crystal	system	method	remark	P_⊥(mid-film)/P_⊥(bulk) [%]
Pca2_1 Hf0.5Zr0.5O2(111) ferroelectric capacitor with Cr(111) electrodes under short-circuit boundary conditions	6 cation planes thick, ordered alloy, bcc Cr strained to fit the film, abrupt single-domain model, polarization counted from cubic fluorite	r2SCAN+rVV10	not checked against measurements; the electrode is strained by up to 6.0%	119
(001)-oriented SrRuO3/P4mm-BaTiO3/SrRuO3 heterostructure with SrO-terminated electrodes under short-circuit boundary conditions	17 cation planes thick, ending in TiO2, cubic perovskite SrRuO3 strained to fit the film, abrupt single-domain model, with Hf in place of all the outermost cations at its top interface, polarized toward the top interface	r2SCAN+rVV10	not checked against measurements	68